Computed values

| Compound | Symmetry | Case | Theory | Remark | E_form [eV] |
|---|---|---|---|---|---|
| rhombohedral Ag6TeO8 | R-3 | neutral Ag vacancy, 30-atom supercell, referenced to the pure elements | SOGGA | doubtful: it includes the strain energy of another functional's geometry | 0.0 |
| orthorhombic Ta2WVS8 | Pmm2 | neutral F interstitial defect, 24-atom supercell, referenced to the pure elements | rVV10 | - | -1.5 |
| hexagonal Zr3N2S | P63/mmc | neutral S vacancy, 48-atom supercell, referenced to the pure elements | HSE06 | doubtful: it includes the strain energy of another functional's geometry | 4.1 |
| trigonal TiMo3Ga2C2 | P3m1 | neutral Ga vacancy (next to 6 Ga and 6 Mo), 32-atom supercell, referenced to the pure elements | mBEEF | doubtful: it includes the strain energy of another functional's geometry | 2.1 |
| Be17Hf2 | R-3m | neutral Be vacancy (10-fold site), 38-atom cell, Be-rich | PET-MAD-S 1.6 (machine-learned potential) | - | 1.7 |
| Ruddlesden–Popper antiperovskite Li7O2Br3 | - | neutral Br vacancy (12-fold site), 24-atom supercell, referenced to the pure elements | LDA | doubtful: it includes the strain energy of another functional's geometry | 4.5 |
| Li3LaAt6 | C2 | neutral At vacancy (site 3 of 3), 30-atom cell, from the pure elements | PBEsol | - | 3.2 |
| orthorhombic ScHfZr6 | Amm2 | neutral Hf-on-Sc antisite, 32-atom supercell, referenced to the pure elements | r2SCAN | - | 0.1 |
| Sc2AuGa3 | P3m1 | neutral Sc interstitial, 36-atom cell, from the pure elements | HSE06 | doubtful: it includes the strain energy of another functional's geometry | 2.5 |
| La2Ag3InAl4 | P-4m2 | neutral Ag-on-La antisite, 30-atom cell, from the pure elements | HSE06 | doubtful: it includes the strain energy of another functional's geometry | 3.7 |
| monoclinic Hg7SeTe6 | Cm | neutral Hg vacancy (site 3 of 7), 42-atom supercell, referenced to the pure elements | r2SCAN | - | 1.6 |
| triclinic Nb5Mo5Si6 | P1 | neutral Si vacancy (site 4 of 5), 32-atom supercell, referenced to the pure elements | r2SCAN | - | 3.7 |